DFT results

Hf on the Al site (Hf_Al) in alpha-Al2O3 [No. 167] was studied in HSE06, where its total spin moment for q = +1 equals 0 μ_B, its total spin moment for q = 0 equals 1 μ_B and its total spin moment for q = -1 equals 0 μ_B.
Within r²SCAN+rVV10 with HSE06 band edges, a native As interstitial (As_i) in Al2As3In [No. 9] (remark: further charges may be stable) is found to have a zero-phonon line (ZPL) for electron capture at q = 0 of 1.18 eV, a lattice relaxation energy for electron capture by the 0 charge state of 0.54 eV, a PL band maximum ħω_max for radiative capture of a CBM electron in charge state 0 of 0.64 eV and a FWHM at 300 K of the luminescence from electron capture by a centre of charge 0 of 0.40 eV.
Within HSE06, Mg on Ag's site in AgMg2InS4 [I-42m] (remark: further charges may be stable) is found to have a transition level ε(+1/0) measured from the VBM of 2.76 eV and a donor ionization energy (+1/0) of 0.06 eV.
The interchange of one Dy atom and one In atom in inverse perovskite Dy3InN (charge: 0) was studied in r2SCAN, where its formation energy of a pair of neighbouring anti-site defects equals 5.80 eV.